| formula | case | theory | remark | core-level Zr 3d5/2 binding energy (from the vacuum level, calibrated to one measured line) [eV] |
|---|---|---|---|---|
| hydroxyl-terminated monoclinic ZrO₂ (-111) (terminal OH: 2.3 nm⁻², bridging OH: 2.3 nm⁻², H₂O: 2.3 nm⁻²) | surface Zr atom (bonded to 7 O; 2.7 Å below the surface's top heavy atom; one of 9 alike) | r2SCAN ΔSCF on r2SCAN+rVV10 geometries | its lab check passed, but had no case like this; its calibration, in a metal, may not carry over; less sure for a transition metal in a compound | 186.35 |